Calculated properties

Within rVV10, Sn3SSe5 (P3m1, No. 156) (at the lattice parameters of Pt3SSe5) (remark: without LO-TO splitting) is found to have a maximum zone-center phonon frequency (no LO-TO splitting) of 290 cm⁻¹. SnGe6Si (I-4, No. 82) (+3% biaxial strain in (001), no Poisson relaxation) was studied in SevenNet-0 (machine-learned potential) (remark: without LO-TO splitting), where its maximum zone-center phonon frequency (no LO-TO splitting) equals 284 cm⁻¹. Au2CdGeSe2S2 (P1, No. 1) was studied in MACE-MPA-0 (machine-learned potential) (remark: without LO-TO splitting), where its maximum zone-center phonon frequency (no LO-TO splitting) equals 354 cm⁻¹. Within PBEsol, CsCl-type CsH (remark: without LO-TO splitting) is found to have a maximum zone-center phonon frequency (no LO-TO splitting) of 364 cm⁻¹. Within PBEsol, NbPt2 (I4/mmm, No. 139) (remark: without LO-TO splitting) is found to have a maximum zone-center phonon frequency (no LO-TO splitting) of 177 cm⁻¹. Ca2Co3Au (R-3m, No. 166) was studied in PET-OMat-S (machine-learned potential) (remark: without LO-TO splitting), where its maximum zone-center phonon frequency (no LO-TO splitting) equals 231 cm⁻¹. SnZnSeTe (Pm, No. 6) was studied in SevenNet-l3i5 (machine-learned potential) (remark: without LO-TO splitting), where its maximum zone-center phonon frequency (no LO-TO splitting) equals 203 cm⁻¹. NaTi2BiO6 (R3, No. 146) was studied in r2SCAN+D3(BJ)-ATM (remark: without LO-TO splitting), where its maximum zone-center phonon frequency (no LO-TO splitting) equals 822 cm⁻¹.